With r2SCAN+U, we obtain for Np2CaLiO8 [Cm] a mean atoms-in-molecules (AIM) basin volume for Li of 3.6 Å³, a mean atoms-in-molecules (AIM) basin volume for Ca of 11.6 Å³, a mean atoms-in-molecules (AIM) basin volume for Np of 14.2 Å³ and a mean atoms-in-molecules (AIM) basin volume for O of 15.1 Å³. With r2SCAN+rVV10, we obtain for CsTlTiSe3 [C2/m] a mean atoms-in-molecules (AIM) basin volume for Cs of 38.9 Å³, a mean atoms-in-molecules (AIM) basin volume for Tl of 33.9 Å³, a mean atoms-in-molecules (AIM) basin volume for Ti of 11.1 Å³ and a mean atoms-in-molecules (AIM) basin volume for Se of 40.2 Å³. Calculations on Al8Pd3La3 [Immm] with r²SCAN yield a mean atoms-in-molecules (AIM) basin volume for La of 22.4 Å³, a mean atoms-in-molecules (AIM) basin volume for Pd of 26.1 Å³ and a mean atoms-in-molecules (AIM) basin volume for Al of 17.3 Å³. With r2SCAN+rVV10, we obtain for C16H14FeN2O4S [P-1] a mean atoms-in-molecules (AIM) basin volume for N of 12.8 Å³, a mean atoms-in-molecules (AIM) basin volume for H of 6.2 Å³, a mean atoms-in-molecules (AIM) basin volume for Fe of 8.3 Å³, a mean atoms-in-molecules (AIM) basin volume for C of 9.8 Å³, a mean atoms-in-molecules (AIM) basin volume for O of 17.9 Å³ and a mean atoms-in-molecules (AIM) basin volume for S of 27.6 Å³. With r²SCAN, we obtain for Ni3Ca4C4N [C2/m] a mean atoms-in-molecules (AIM) basin volume for Ca of 13.7 Å³, a mean atoms-in-molecules (AIM) basin volume for Ni of 18.7 Å³, a mean atoms-in-molecules (AIM) basin volume for C of 15.6 Å³ and a mean atoms-in-molecules (AIM) basin volume for N of 10.7 Å³. With r2SCAN+U, we obtain for MoCs3F8 [Cmc2_1] a mean atoms-in-molecules (AIM) basin volume for Cs of 35.0 Å³, a mean atoms-in-molecules (AIM) basin volume for Mo of 9.0 Å³ and a mean atoms-in-molecules (AIM) basin volume for F of 15.7 Å³. With r²SCAN, we obtain for Rh5GaSn2 [Pbam] a mean atoms-in-molecules (AIM) basin volume for Rh of 16.3 Å³, a mean atoms-in-molecules (AIM) basin volume for Ga of 11.2 Å³ and a mean atoms-in-molecules (AIM) basin volume for Sn of 14.4 Å³. Calculations on In2Pd4Hf3 [P-3m1] with r²SCAN yield a mean atoms-in-molecules (AIM) basin volume for Hf of 14.8 Å³, a mean atoms-in-molecules (AIM) basin volume for Pd of 20.2 Å³ and a mean atoms-in-molecules (AIM) basin volume for In of 18.6 Å³. Calculations on NiTeSe [Pmn2_1] with r²SCAN yield a mean atoms-in-molecules (AIM) basin volume for Ni of 12.3 Å³, a mean atoms-in-molecules (AIM) basin volume for Te of 26.8 Å³ and a mean atoms-in-molecules (AIM) basin volume for Se of 24.0 Å³. With r²SCAN, we obtain for Rh3InLi4O8 [R-3m] a mean atoms-in-molecules (AIM) basin volume for Li of 3.1 Å³, a mean atoms-in-molecules (AIM) basin volume for In of 10.9 Å³, a mean atoms-in-molecules (AIM) basin volume for Rh of 11.8 Å³ and a mean atoms-in-molecules (AIM) basin volume for O of 12.1 Å³. Calculations on C12H13ClN2O4 [P-1] with r2SCAN+rVV10 yield a mean atoms-in-molecules (AIM) basin volume for C of 9.3 Å³, a mean atoms-in-molecules (AIM) basin volume for H of 3.9 Å³, a mean atoms-in-molecules (AIM) basin volume for O of 17.3 Å³, a mean atoms-in-molecules (AIM) basin volume for N of 14.5 Å³ and a mean atoms-in-molecules (AIM) basin volume for Cl of 32.9 Å³. With r2SCAN+rVV10, we obtain for C24H34N2O2Si2 [P-1] a mean atoms-in-molecules (AIM) basin volume for N of 15.5 Å³, a mean atoms-in-molecules (AIM) basin volume for H of 7.0 Å³, a mean atoms-in-molecules (AIM) basin volume for Si of 4.2 Å³, a mean atoms-in-molecules (AIM) basin volume for C of 10.2 Å³ and a mean atoms-in-molecules (AIM) basin volume for O of 15.9 Å³. With r²SCAN, we obtain for Zn3AuPdNiZr3 [P-6] a mean atoms-in-molecules (AIM) basin volume for Zr of 14.5 Å³, a mean atoms-in-molecules (AIM) basin volume for Ni of 18.1 Å³, a mean atoms-in-molecules (AIM) basin volume for Pd of 22.4 Å³, a mean atoms-in-molecules (AIM) basin volume for Au of 22.8 Å³ and a mean atoms-in-molecules (AIM) basin volume for Zn of 15.3 Å³. With r²SCAN, we obtain for Au2Pd2Sr3Ge4 [Immm] a mean atoms-in-molecules (AIM) basin volume for Sr of 19.0 Å³, a mean atoms-in-molecules (AIM) basin volume for Pd of 21.1 Å³, a mean atoms-in-molecules (AIM) basin volume for Au of 30.5 Å³ and a mean atoms-in-molecules (AIM) basin volume for Ge of 22.4 Å³. With r²SCAN, we obtain for Ni13La4C4 [Cmmm] a mean atoms-in-molecules (AIM) basin volume for La of 19.3 Å³, a mean atoms-in-molecules (AIM) basin volume for Ni of 13.0 Å³ and a mean atoms-in-molecules (AIM) basin volume for C of 9.7 Å³. Calculations on Sn3Zr4Hf2C3 [C2/c] with r²SCAN yield a mean atoms-in-molecules (AIM) basin volume for Hf of 14.0 Å³, a mean atoms-in-molecules (AIM) basin volume for Zr of 14.1 Å³, a mean atoms-in-molecules (AIM) basin volume for Sn of 28.4 Å³ and a mean atoms-in-molecules (AIM) basin volume for C of 14.8 Å³. Calculations on MnPdAs [Pnma] with r²SCAN yield a mean atoms-in-molecules (AIM) basin volume for Mn of 12.1 Å³, a mean atoms-in-molecules (AIM) basin volume for Pd of 17.2 Å³ and a mean atoms-in-molecules (AIM) basin volume for As of 18.8 Å³. With r2SCAN+rVV10, we obtain for Ga2Te2Se [Cc] a mean atoms-in-molecules (AIM) basin volume for Ga of 16.9 Å³, a mean atoms-in-molecules (AIM) basin volume for Te of 38.8 Å³ and a mean atoms-in-molecules (AIM) basin volume for Se of 32.3 Å³. With r2SCAN+rVV10, we obtain for PbCs2At2Cl2 [I4/mmm] a mean atoms-in-molecules (AIM) basin volume for Cs of 40.9 Å³, a mean atoms-in-molecules (AIM) basin volume for Pb of 24.3 Å³, a mean atoms-in-molecules (AIM) basin volume for At of 65.3 Å³ and a mean atoms-in-molecules (AIM) basin volume for Cl of 33.1 Å³. With r2SCAN+rVV10, we obtain for Bi3InRb6 [P2_1/m] a mean atoms-in-molecules (AIM) basin volume for Rb of 33.2 Å³, a mean atoms-in-molecules (AIM) basin volume for In of 35.1 Å³ and a mean atoms-in-molecules (AIM) basin volume for Bi of 66.6 Å³. With r²SCAN, we obtain for PtIrSrGe2 [P4/nmm] a mean atoms-in-molecules (AIM) basin volume for Sr of 17.2 Å³, a mean atoms-in-molecules (AIM) basin volume for Ir of 22.2 Å³, a mean atoms-in-molecules (AIM) basin volume for Pt of 24.7 Å³ and a mean atoms-in-molecules (AIM) basin volume for Ge of 15.8 Å³. Calculations on SrCaCoF6 [P-31c] with r2SCAN+U yield a mean atoms-in-molecules (AIM) basin volume for Sr of 17.8 Å³, a mean atoms-in-molecules (AIM) basin volume for Ca of 11.8 Å³, a mean atoms-in-molecules (AIM) basin volume for Co of 9.3 Å³ and a mean atoms-in-molecules (AIM) basin volume for F of 16.8 Å³. Calculations on Ni4HfSi2 [P4_2/mnm] with r²SCAN yield a mean atoms-in-molecules (AIM) basin volume for Hf of 13.1 Å³, a mean atoms-in-molecules (AIM) basin volume for Ni of 11.9 Å³ and a mean atoms-in-molecules (AIM) basin volume for Si of 12.9 Å³. With r²SCAN, we obtain for Rb2AsF8 [C2/m] a mean atoms-in-molecules (AIM) basin volume for Rb of 26.2 Å³, a mean atoms-in-molecules (AIM) basin volume for As of 5.0 Å³ and a mean atoms-in-molecules (AIM) basin volume for F of 16.5 Å³. Calculations on K3CeY2Se6 [C2/m] with r2SCAN+rVV10 yield a mean atoms-in-molecules (AIM) basin volume for K of 21.4 Å³, a mean atoms-in-molecules (AIM) basin volume for Ce of 21.2 Å³, a mean atoms-in-molecules (AIM) basin volume for Y of 15.4 Å³ and a mean atoms-in-molecules (AIM) basin volume for Se of 39.5 Å³. Calculations on C26H36N4O8Zn [P-1] with r2SCAN+rVV10 yield a mean atoms-in-molecules (AIM) basin volume for N of 12.6 Å³, a mean atoms-in-molecules (AIM) basin volume for H of 5.3 Å³, a mean atoms-in-molecules (AIM) basin volume for Zn of 9.0 Å³, a mean atoms-in-molecules (AIM) basin volume for C of 9.3 Å³ and a mean atoms-in-molecules (AIM) basin volume for O of 17.3 Å³. Calculations on BiPd6Se [R-3m] with r²SCAN yield a mean atoms-in-molecules (AIM) basin volume for Pd of 16.1 Å³, a mean atoms-in-molecules (AIM) basin volume for Bi of 19.1 Å³ and a mean atoms-in-molecules (AIM) basin volume for Se of 16.9 Å³. With r2SCAN+rVV10, we obtain for C14H14N12O6Zn [P-1] a mean atoms-in-molecules (AIM) basin volume for Zn of 9.0 Å³, a mean atoms-in-molecules (AIM) basin volume for C of 8.1 Å³, a mean atoms-in-molecules (AIM) basin volume for O of 16.4 Å³, a mean atoms-in-molecules (AIM) basin volume for N of 13.1 Å³ and a mean atoms-in-molecules (AIM) basin volume for H of 4.5 Å³. With r²SCAN, we obtain for Rb3TeO3F3 [R3] a mean atoms-in-molecules (AIM) basin volume for Rb of 26.4 Å³, a mean atoms-in-molecules (AIM) basin volume for Te of 9.0 Å³, a mean atoms-in-molecules (AIM) basin volume for O of 18.6 Å³ and a mean atoms-in-molecules (AIM) basin volume for F of 15.5 Å³. Calculations on Sn3Au2Ag [Pnma] with r²SCAN yield a mean atoms-in-molecules (AIM) basin volume for Ag of 18.8 Å³, a mean atoms-in-molecules (AIM) basin volume for Au of 24.5 Å³ and a mean atoms-in-molecules (AIM) basin volume for Sn of 22.3 Å³. With r2SCAN+rVV10, we obtain for C26H34Br4Ru2 [P-1] a mean atoms-in-molecules (AIM) basin volume for Ru of 14.8 Å³, a mean atoms-in-molecules (AIM) basin volume for C of 9.8 Å³, a mean atoms-in-molecules (AIM) basin volume for H of 6.7 Å³ and a mean atoms-in-molecules (AIM) basin volume for Br of 36.3 Å³. With r²SCAN, we obtain for AlAu2Ag6 [C2/m] a mean atoms-in-molecules (AIM) basin volume for Ag of 17.2 Å³, a mean atoms-in-molecules (AIM) basin volume for Au of 21.9 Å³ and a mean atoms-in-molecules (AIM) basin volume for Al of 7.8 Å³.